- SrAuAs (space group P63/mmc): r2SCAN meta-GGA magnitude of the Au quadrupole coupling constant 601 MHz, highest ν_NQR(Au) 300 MHz
- intermetallic NiAuZn6 (space group #12): r2SCAN meta-GGA magnitude of the Au quadrupole coupling constant 103 MHz, highest ν_NQR(Au) 57.4 MHz